{"compound": "MgZnSe2", "space_group": "Cm", "system": "F on Se's site, site 2a at 0.68 0 0.55, in the growth that favours it most", "method": "r2SCAN+rVV10 with HSE06 band edges", "defect formation energy E^f for a mid-gap Fermi level [eV]": 1.19}
{"compound": "orthorhombic TlAlSiO4", "space_group": "Pnma, orthorhombic", "system": "lead incorporated on the thallium sublattice, in the growth environment that most promotes this defect", "method": "r2SCAN with HSE06 band edges", "remark": "further charges may be stable", "defect formation energy E^f for a mid-gap Fermi level [eV]": -0.39}